First-principles data

HISS run on monoclinic HfO₂ [P2₁/c], F-vacancy pair (FO–VO), on the O site with 3 Hf neighbours at a mean 2.08 Å and the O site with 3 Hf neighbours at a mean 2.08 Å, net spin 1 μB at charge +2 and 0 μB at charge +1, in a metastable form at charge +1 (remark: the pair isn't bound at some charges; such barriers missed their lab check, and real ones can be far lower) finished: classical capture barrier from the configuration-coordinate curves (electron capture at charge +2) = 0.24 eV, Marcus capture barrier (electron capture at charge +2) = 0.17 eV